amorphous oxide of In and Zn in the atomic ratio 5:1, In atom (bonded to 5 O; 3.40 Å from the defect) at an O vacancy (charge +2; the missing O was bonded to 3 In; nearest metals In at 2.5 Å, In at 2.6 Å, In at 2.6 Å, In at 3.4 Å and In at 3.4 Å)
functional: LAK on r2SCAN geometries
remark: such values missed their lab check, which had only other elements; a learned potential made the glass
indium-115 quadrupolar coupling C_Q: 244 MHz

amorphous oxide of In and Ga in the atomic ratio 2:1, In atom (bonded to 6 O at 2.07 to 2.26 Å), defect-free, quenched sample 7
functional: r2SCAN
remark: such values missed their lab check, which had only other elements; a learned potential made the glass; the sign means little, as η is near 1
indium-115 quadrupolar coupling C_Q: 143 MHz
quadrupole asymmetry parameter η: 0.98